system of one N$_{2}$ molecule and an unsupported graphene layer with a naphthalene-like C10 unit cut out and each of the 8 rim atoms functionalized with one H, permeation TS by r²SCAN+rVV10 → guest-induced pore widening (mean lateral shift of the nearest atoms away from the guest) 0.09 Å, maximum atomic displacement in the sheet 1.03 Å, E$_{def}$(sheet) 0.16 eV, net magnetic moment 0.00 μ_B